First-principles data

Formula	Symmetry	Method	Result	lab value
ZnCdK₂Sb₂	Pmma	HSE06	theoretical minimum direct band gap 1.01 eV	-
ZnCsSb₂	P2₁/c	HSE06	theoretical minimum direct band gap 1.26 eV	-
cubic perovskite BaLiH₃	-	HSE06	theoretical minimum direct band gap 3.66 eV	-
Ba₈Br₁₂O₇	Cm	r2SCAN+rVV10	theoretical minimum direct band gap 3.89 eV	-
CaNb2O6	P-3	HSE06	theoretical minimum direct band gap 5.49 eV; volumetric mass density 4.45 g/cc; E_hull (compound itself excluded from the hull) 22 meV per atom	CaNb2O6 (Pbcn): density = 4.72 g/cm³
Ag3SeBr	P21/m	HSE06	theoretical minimum direct band gap 1.21 eV	-
AlLiRb₂F₆	P4/mmm	HSE06	theoretical minimum direct band gap 9.32 eV	-
ThOs(CN)6	P312	r2SCAN+rVV10	theoretical minimum direct band gap 4.01 eV	-
GaZnLiO₃	Cmc2₁	HSE06	theoretical minimum direct band gap 3.87 eV; volumetric mass density 4.74 g/cc	-
MgNaH₃	R3̄c	HSE06	theoretical minimum direct band gap 4.88 eV	-
Ba₂OIF	Cmme	HSE06	theoretical minimum direct band gap 4.73 eV	-
BC₂N	P222₁	HSE06	theoretical minimum direct band gap 3.33 eV	-